Computed values

At the DFT-r2SCAN level, Ir2Si(013) surface [No. 62] shows a surface energy per unit area of 2.13 J/m2.

At the DFT-r2SCAN level, the (201) surface of IrAl2 [Pnma] shows a surface energy per unit area of 1.82 J/m2.